First-principles data

## CrVTe<sub>4</sub> (#62)
r²SCAN+rVV10 results
remark: the magnetic order is undecided
maximum atomic magnetic moment μ<sub>max</sub>: 3.15 Bohr magnetons
net magnetization: 0.00 T
Fermi-level spin polarization magnitude: 0.00 %
E(lowest non-FM order) − E(FM): -3 meV per magnetic atom

## Ba3YInSb4 (P21/c, #14), spin-restricted
r2SCAN results
cell volume per atom: 39.1 Å^3/atom